DFT results

monoclinic C$_5$HfTa$_5$ (C2/m, monoclinic), dilute solid solution of arsenic
functional: DFT (r2SCAN)
dilute heat of solution of As: 2.58 eV
solution enthalpy ΔH$_{sol}$ of As at the solid solubility limit: 3.42 eV
volume change per As solute atom: 12.0 Å3

orthorhombic FeGe$_2$Ti (Pbam, orthorhombic), dilute solid solution of arsenic
functional: DFT (r2SCAN)
dilute heat of solution of As: -0.32 eV
solution enthalpy ΔH$_{sol}$ of As at the solid solubility limit: 0.36 eV
volume change per As solute atom: 0.6 Å3

orthorhombic N$_4$ScTi$_3$ (Cmmm, orthorhombic), dilute solid solution of arsenic
functional: DFT (r2SCAN)
dilute heat of solution of As: 2.59 eV
solution enthalpy ΔH$_{sol}$ of As at the solid solubility limit: 4.07 eV
volume change per As solute atom: 15.4 Å3

FeSi (Pm-3m), dilute As solute
functional: DFT (r2SCAN)
dilute heat of solution of As: 2.12 eV
solution enthalpy ΔH$_{sol}$ of As at the solid solubility limit: 2.25 eV
volume change per As solute atom: 5.7 Å3

Hf3ZrN (Cm), dilute As solute
functional: DFT (r2SCAN)
dilute heat of solution of As: -0.08 eV
solution enthalpy ΔH$_{sol}$ of As at the solid solubility limit: 3.18 eV
volume change per As solute atom: -8.3 Å3

YSi2 (P6/mmm), dilute As solute
functional: DFT (r2SCAN)
dilute heat of solution of As: 0.01 eV
solution enthalpy ΔH$_{sol}$ of As at the solid solubility limit: 1.71 eV
volume change per As solute atom: 9.5 Å3

tetragonal Co$_4$Fe$_5$ (I4/mmm, tetragonal), dilute solid solution of arsenic
functional: DFT (r2SCAN)
dilute heat of solution of As: 0.38 eV
solution enthalpy ΔH$_{sol}$ of As at the solid solubility limit: 0.65 eV
volume change per As solute atom: 2.8 Å3